At the DFT-r2SCAN level, Cu2MnO4 (space group Cmmm) shows a ρ_calc of 5.68 g/cm^3, a ΔE vs. competing phases of 95 meV/atom, a cohesive energy per atom of 4.40 eV/atom and a DOS at EF of 0.22 per eV per atom.